Ni₂Ru₆Sc₃Y (space group R3m, rhombohedral) by BLYP => DOS near EF (about ±0.4 eV) 0.880 states/eV per atom
AgGaKFrCl₆ (space group F4̄3m, cubic) by SCAN (remark: doubtful) => orientationally averaged effective hole mass (harmonic average) 0.713 mₑ
rhombohedral Bi₂Se₃, uniaxial strain ∥ [11̄00]: +1.5% by HSE06+D3 => mean strain normal to the load axis -0.430 %
Ga2AlN3 (space group P3m1), +1% biaxial strain in the (0001) plane by DFT-r2SCAN => strain-induced change in total energy 2.984 meV atom⁻¹, average in-plane stress (σxx + σyy)/2 (tensile > 0) 4.435 GPa
GaAlBi2 (space group Pmm2), +1.5% biaxial strain in the (001) plane by DFT-PBEsol => average in-plane stress (σxx + σyy)/2 (tensile > 0) 0.885 GPa
VMnCo6 (space group P-6m2) by PET-OMat-S (machine-learned potential) => volume 11 Å^3/atom
Bi₃Te₂S₂ (space group C2/m, monoclinic) by PET-MAD-S 1.6 (machine-learned potential) (remark: doubtful: it relaxed to a cell whose proportions differ from the given one's by over 8%) => volume 34 Å^3/atom
CoCaC (space group P4/nmm, tetragonal) by DFT-HSE06 => calculated band gap 0.0 eV